Simulation summary

crystal	system	functional	remark	basal-plane static dielectric constant at fixed strain	static k value along c at fixed strain
calcium- and zirconium-codoped wurtzite AlN, with 16.7% and 16.7% of cation sites occupied, respectively	(0001) growth plane, +3% biaxial strain, disorder represented by a single quasi-random Al32Ca8Zr8N48 supercell	r²SCAN	not checked against measurements	10.89	14.36
wurtzite Al0.75Sc0.25N with Mg on 8.33% of the cation sites and Si on 8.33% of the cation sites	stress-free, one quasi-random Al28Sc12Si4Mg4N48 cell	HSE06	-	9.08	12.49
wz-GaN with a cation-site Lu concentration of 16.7%	(0001) growth plane, +3% biaxial strain, disorder represented by a single quasi-random Ga40Lu8N48 supercell	r²SCAN+rVV10	not checked against measurements	11.00	12.92
wz-Al0.75Sc0.25N with a cation-site La concentration of 16.7%	(0001) growth plane, +1% biaxial strain, disorder represented by a single quasi-random Al28Sc12La8N48 supercell	LDA	not checked against measurements	13.35	17.26
wurtzite AlN with Zr on 12.5% of the cation sites and compensating vacancies on 4.17% of the cation sites	stress-free, one quasi-random Al40Zr6N48 cell	r²SCAN	-	8.91	13.15
magnesium- and silicon-codoped wurtzite AlN, with 8.33% and 8.33% of cation sites occupied, respectively	(0001) growth plane, +2% biaxial strain, disorder represented by a single quasi-random Al40Mg4Si4N48 supercell	LDA	not checked against measurements	8.64	10.20
wz-AlN with a cation-site B concentration of 4.17%	zero external stress, random alloy modelled by one Al46B2N48 SQS	r²SCAN+rVV10	-	7.99	9.32
wurtzite-structure AlN with 6.25% anion-site occupancy by oxygen and 2.08% charge-compensating metal-site vacancies	unstrained Al47N45O3 supercell	GGA-PBEsol	-	8.04	9.89
wz-ZnO with a cation-site Mg concentration of 50%	(0001) growth plane, +3% biaxial strain, disorder represented by a single quasi-random Zn24Mg24O48 supercell	LDA	not checked against measurements	7.19	9.81
magnesium- and titanium-codoped wurtzite GaN, with 16.7% and 16.7% of cation sites occupied, respectively	(0001) growth plane, -2% biaxial strain, disorder represented by a single quasi-random Ga32Mg8Ti8N48 supercell	r²SCAN	not checked against measurements	10.42	11.99
wurtzite Al0.83Sc0.17N with compensating vacancies on 4.17% of the cation sites and compensating vacancies on 4.17% of the N sites	stress-free, one quasi-random Al38Sc8N46 cell	GGA-PBEsol	-	9.41	13.62
wz-AlN with a cation-site Gd concentration of 16.7%	(0001) growth plane, +3% biaxial strain, disorder represented by a single quasi-random Al40Gd8N48 supercell	LDA	not checked against measurements	10.26	12.92
wz-AlN with a cation-site Lu concentration of 8.33%	(0001) growth plane, +2% biaxial strain, disorder represented by a single quasi-random Al44Lu4N48 supercell	r²SCAN+rVV10	not checked against measurements	8.54	10.52
wz-ZnO with a cation-site Sr concentration of 25%	zero external stress, random alloy modelled by one Zn36Sr12O48 SQS	r²SCAN	not checked against measurements	9.65	11.12
magnesium- and silicon-codoped wurtzite AlN, with 16.7% and 16.7% of cation sites occupied, respectively	(0001) growth plane, +3% biaxial strain, disorder represented by a single quasi-random Al32Mg8Si8N48 supercell	LDA	not checked against measurements	9.10	10.51
wurtzite Al0.67Sc0.33N with 4.17% of the anions replaced by P	zero external stress, random alloy modelled by one Al32Sc16P2N46 SQS	r²SCAN	-	9.89	12.92
wurtzite AlN with Y on 8.33% of the cation sites	(0001) film at +1% biaxial strain, one quasi-random Al44Y4N48 cell	r²SCAN+rVV10	not checked against measurements	8.62	10.51
wurtzite Al0.75Sc0.25N with Ca on 2.08% of the cation sites and O on 2.08% of the anion sites	stress-free, one quasi-random Al35Sc12CaN47O cell	r²SCAN+rVV10	-	9.13	12.23
wurtzite Al0.75Sc0.25N with Si on 6.25% of the cation sites and compensating vacancies on 2.08% of the cation sites	(0001) film at +2% biaxial strain, one quasi-random Al32Sc12Si3N48 cell	LDA	not checked against measurements	9.91	14.68
wz-GaN with a cation-site Sc concentration of 16.7%	(0001) growth plane, +2% biaxial strain, disorder represented by a single quasi-random Ga40Sc8N48 supercell	r²SCAN+rVV10	not checked against measurements	10.67	12.49
lithium- and scandium-codoped wurtzite ZnO, with 16.7% and 16.7% of cation sites occupied, respectively	zero external stress, random alloy modelled by one Zn32Li8Sc8O48 SQS	GGA-PBEsol	not checked against measurements	9.70	14.94
strontium- and hafnium-codoped wurtzite GaN, with 25% and 25% of cation sites occupied, respectively	zero external stress, random alloy modelled by one Ga24Sr12Hf12N48 SQS	r²SCAN+rVV10	not checked against measurements	12.82	15.63
Al0.75Sc0.25N (wurtzite), Hf content 6.25% of cation sites, compensating cation vacancies 2.08% of cation sites	(0001) growth plane, 0% biaxial strain, disorder represented by a single quasi-random Al32Sc12Hf3N48 supercell	GGA-PBEsol	not checked against measurements	10.02	16.12
wurtzite ZnO with 2.08% uncompensated vacancies on the oxygen sublattice	unstrained Zn48O47 supercell	LDA	not checked against measurements	9.43	10.17